Computed values

PET-OMat-S (machine-learned potential) predicts that Zn3PrBi2 in P-3m1 (+3.6% biaxial strain in the (0001) plane) has an atomic volume of 25 Å³/atom.